Calculated properties

formula & symmetry & system & functional & remark & result & experiment \\
\hline
α-Bi$_2$SeO$_5$ & Aem2, No. 39 & - & PBE+D3(BJ) & - & directional harmonic mean hole mass ⟨1/m$_h$*⟩⁻¹ 1.662 m_0 & - \\
Cd$_5$ZnS$_5$Se & P31m, No. 157 & - & r²SCAN & - & directional harmonic mean hole mass ⟨1/m$_h$*⟩⁻¹ 0.413 m_0; arithmetic mean of the Voigt and Reuss shear moduli 18.63 GPa; modulus of elasticity (Hill average) 50.73 GPa; elastic stiffness constant C$_{11}$ 86.13 GPa; elastic stiffness constant C$_{12}$ 50.45 GPa & - \\
SnSiO4 & P-6m2 & on the lattice of TiSiO4 & GGA-PBE & doubtful & directional harmonic mean hole mass ⟨1/m$_h$*⟩⁻¹ 5.585 m_0 & - \\
ditantalum pentoxide & Pmm2, No. 25 & under biaxial strain of +2.4% in the (001) plane & PW91 & - & directional harmonic mean hole mass ⟨1/m$_h$*⟩⁻¹ 1.876 m_0 & - \\
Sn2Ge2Se5S3 & - & sheet, +1.2% biaxial strain in its plane & GGA-PBEsol & - & directional harmonic mean hole mass ⟨1/m$_h$*⟩⁻¹ 0.359 m_0; energy relative to the unstrained structure 2.996 meV per atom; mean in-plane stress (σ$_{xx}$ + σ$_{yy}$)/2 (negative in compression) 1.077 N/m & - \\
33R-SiC & R3m & +1.6% uniaxial strain along [0001], other dimensions held & r²SCAN & - & directional harmonic mean hole mass ⟨1/m$_h$*⟩⁻¹ 0.673 m_0; energy relative to the unstrained structure 4.631 meV per atom; uniaxial tensile stress (negative in compression) 8.858 GPa & unstrained SiC (6H, P63mc): hole mass 1 m_e (single overall value) \\
brookite (titanium(IV) oxide) & - & - & GFN1-xTB (tight binding) & - & directional harmonic mean hole mass ⟨1/m$_h$*⟩⁻¹ 2.804 m_0 & TiO2 (anatase, I41/amd): hole mass 0.8 m_e \\
YSc2InN4 & R3m & +1.5% biaxial strain in the (0001) plane & GGA-PBE & doubtful & directional harmonic mean hole mass ⟨1/m$_h$*⟩⁻¹ 0.567 m_0 & - \\